Calculated properties

When the reaction HfCp(NMe2)3 → Hf(C5H5)(NMe2)2* + NMe2* (opening one of the surface's Si-O bonds; HfCp(NMe2)3 = (cyclopentadienyl)tris(dimethylamido)hafnium) on amorphous SiO2 with 4.1 F per nm² (1.45 nm² cell) is calculated with HSE06-D3(BJ)//r2SCAN+rVV10 (remark: not checked against measurements; one patch of a glass that a learned potential made; the slab has a lower form), the reaction energy (from the separated reactants to the adsorbed products) is -1.73 eV.

When the reaction Mo(PF3)5* → Mo(PF3)4* + PF3* on Si-terminated hexagonal MoSi2(10-11) is calculated with optB88-vdW//rev-vdW-DF2 (remark: this method puts whole depositions too far uphill), the reaction energy (each species adsorbed separately) is -0.44 eV.

When the reaction O-H* + HfCp(NMe2)3 → O-Hf(C5H5)(NMe2)2* + HNMe2 (HfCp(NMe2)3 = (cyclopentadienyl)tris(dimethylamido)hafnium) at a full inhibitor layer of iodoethane (bound by EtI → C2H5* + I*; 1.7 per nm²) on OH-terminated amorphous HfO2 (6.7 OH nm⁻²) (1.19 nm² of surface per supercell) is calculated with rev-vdW-DF2//r2SCAN+rVV10 (remark: not checked against measurements; a spectator ligand has slipped on or left its metal; one patch of a glass that a learned potential made), the reaction energy (from the separated reactants to the adsorbed products) is -0.87 eV.

When CH2CO(ads) → CH2C(ads) + O(ads) on the Mo(321) surface is calculated with rev-vdW-DF2 (remark: not checked against measurements), the reaction energy (each species adsorbed separately) is -1.61 eV.